First-principles data

Calculations on Bi$_2$NiTcO$_6$ (#14) with r2SCAN+U yield a mean atomic volume of 12.3 Å³ per atom.

With r2SCAN+rVV10, we obtain for Cs$_3$Na$_3$MgBr$_8$ (#166) a mean atomic volume of 35.2 Å³ per atom.

Calculations on Tl$_2$AsF$_5$ (#63) with r2SCAN+rVV10 yield a mean atomic volume of 17.0 Å³ per atom.

Calculations on BaCu$_6$Te$_6$Se (#3) with DFT (r2SCAN) yield a mean atomic volume of 24.4 Å³ per atom.

Calculations on SrZnCo(PO$_4$)$_2$ (#2) with r2SCAN+U yield a mean atomic volume of 11.9 Å³ per atom.

Calculations on SrRhPdBi$_2$ (#11) with r2SCAN+rVV10 yield a mean atomic volume of 24.6 Å³ per atom.

Calculations on BaLaAu$_2$Zn$_2$ (#164) with DFT (r2SCAN) yield a mean atomic volume of 25.7 Å³ per atom.

With DFT (r2SCAN), we obtain for Mg2Pd5GaSi2 (P4/mbm) a mean atomic volume of 15.6 Å³ per atom.

With DFT (r2SCAN), we obtain for RhPdAuSn (#47) a mean atomic volume of 16.4 Å³ per atom.

With DFT (r2SCAN), we obtain for TaRuRhPt (#47) a mean atomic volume of 14.7 Å³ per atom.

Calculations on Ce$_2$PuHf$_3$N$_6$ (#12) with DFT (r2SCAN) yield a mean atomic volume of 13.5 Å³ per atom.

With DFT (r2SCAN), we obtain for NaNpO$_3$ (#9) a mean atomic volume of 14.3 Å³ per atom.